DFT results

the gas-phase ion-pair formation e⁻ + SnMe2F → SnMe2⁺ + F⁻ + e⁻ | ωB97M-V//ωB97X-D3(BJ) (remark: not checked against measurements) | reaction threshold energy from thermochemistry at 0 K 8.35 eV
dissociative (e,2e) ionization of gas-phase GaH(OH)2 to OH⁺ and neutral GaH(OH) | ωB97M-V//ωB97X-D3(BJ) (remark: not checked against measurements) | reaction threshold energy from thermochemistry at 0 K 17.41 eV
electron-induced heterolysis HfCl2(NH2)2 → HfCl2(NH2)⁺ + NH2⁻ in the gas phase | B2GP-PLYP-D3(BJ)//ωB97X-D3(BJ) (remark: not checked against measurements) | reaction threshold energy from thermochemistry at 0 K 11.06 eV
the gas-phase dissociative ionization e⁻ + RhS → Rh⁺ + S + 2 e⁻ | PBE0-D3(BJ)//ωB97X-D3(BJ) (remark: not checked against measurements; an atom's spin-orbit lowering may be too small) | reaction threshold energy from thermochemistry at 0 K 11.08 eV
gas-phase dissociative ionization e⁻ + CH2FCH=CH2 → allyl⁺ + F + 2 e⁻, parent molecule: 3-fluoropropene, allyl: allyl radical | CCSD(T)//ωB97X-D3(BJ) | reaction threshold energy from thermochemistry at 0 K 12.23 eV
reaction Nb(SH)2(g) + e⁻ → Nb(SH)⁺(g) + SH(g) + 2e⁻ | ωB97M-V//ωB97X-D3(BJ) (remark: not checked against measurements) | reaction threshold energy from thermochemistry at 0 K 10.60 eV
gas-phase ion-pair formation e⁻ + GeCl3(OMe) → GeCl3⁻ + OCH3⁺ (rearranged) + e⁻ | B2GP-PLYP-D3(BJ)//ωB97X-D3(BJ) (remark: not checked against measurements) | reaction threshold energy from thermochemistry at 0 K 7.07 eV
gas-phase dissociative electron attachment e⁻ + SnEtCl3 → SnEtCl2⁻ + Cl | B2GP-PLYP-D3(BJ)//ωB97X-D3(BJ) (remark: not checked against measurements) | reaction threshold energy from thermochemistry at 0 K 0.62 eV
formation of the SeOCl⁺/O⁻ ion pair in electron collisions with free SeO2Cl molecules | r²SCAN-D4//ωB97X-D3(BJ) (remark: not checked against measurements) | reaction threshold energy from thermochemistry at 0 K 10.73 eV
the gas-phase ion-pair formation e⁻ + Si(vinyl)2 → Si(vinyl)⁺ + C2H3⁻ + e⁻ | ωB97M-V//ωB97X-D3(BJ) (remark: not checked against measurements) | reaction threshold energy from thermochemistry at 0 K 9.55 eV
gas-phase ion-pair formation e⁻ + ZnCl(dmae) → ZnCl⁻ + dmae⁺ (rearranged) + e⁻, dmae: 2-dimethylaminoethoxo | r²SCAN-D4//ωB97X-D3(BJ) (remark: not checked against measurements) | reaction threshold energy from thermochemistry at 0 K 7.08 eV
dissociative ionization of gaseous BF3(NH3) into BF2(NH3) + F⁺ + 2 e⁻ by electron impact | CCSD(T)//ωB97X-D3(BJ) (remark: not checked against measurements) | reaction threshold energy from thermochemistry at 0 K 24.74 eV
dissociative attachment of a free electron to SnH3I (gas phase, products SnH3⁻ and I) | CCSD(T)//ωB97X-D3(BJ) (remark: not checked against measurements) | reaction threshold energy from thermochemistry at 0 K 0.84 eV
gas-phase dissociative electron attachment e⁻ + Al(iPr)Cl → AlCl + iPr⁻ | CCSD(T)//ωB97X-D3(BJ) (remark: not checked against measurements) | reaction threshold energy from thermochemistry at 0 K 1.27 eV
the gas-phase ion-pair formation e⁻ + SnF2Cl → SnF2⁺ + Cl⁻ + e⁻ | PBE0-D3(BJ)//ωB97X-D3(BJ) (remark: not checked against measurements) | reaction threshold energy from thermochemistry at 0 K 9.08 eV
gas-phase dissociative electron attachment e⁻ + AlMe(OMe)2 → Al(OMe)2 + CH3⁻ | r²SCAN-D4//ωB97X-D3(BJ) (remark: not checked against measurements) | reaction threshold energy from thermochemistry at 0 K 3.44 eV